First-principles data

## TiMn2Cd in P4/mmm, tetragonal
TM results
remark: doubtful
net magnetization: 0.97 μ_B/atom

## Pb3ZrTiRuO9 in Amm2, +1.2% biaxial strain in the (100) plane
PBEsol+DMFT results
largest persistent d-electron local moment in the paramagnet: 1.495 Bohr magnetons
highest instantaneous on-site magnetic moment of the d electrons: 1.952 Bohr magnetons
mass enhancement m*/m: 4.148